Computed values

Calculations on a (001)-oriented surface of monoclinic AgCuGeSe₃ in Cc, monoclinic (2 Se termination above Se and, on the other side, Cu termination above Ag) with r²SCAN yield an avg. surface energy γ_s of 0.36 J/m^2 and a tensile surface stress averaged over both faces and all in-plane directions of 0.4 N/m.
With r2SCAN+rVV10 with HSE06 band edges, we obtain for Ba_Cs in triclinic Cl₈CsH₂Sb in P1̄, triclinic (in equilibrium with the phases into which the crystal would decompose) (remark: further charges may be stable) a ΔE_f(q = +1) with the Fermi energy at the VBM of -1.67 eV and a ΔE_f(q = -1) with the Fermi energy at the VBM of 3.71 eV.
With r²SCAN, we obtain for a (001)-oriented surface of triclinic BiGd₃O₇ in P1̄, triclinic (a half-occupied layer of Bi termination above 2 O) a calculated surface band gap of 1.64 eV.
Calculations on a (100)-oriented surface of beta-B₄Gd₂O₉ (O termination above a half-occupied layer of B, O, Gd, O and 3 O) with r²SCAN yield an out-of-plane displacement of outer oxygen atoms (positive away from the slab centre) of -2.05 Å.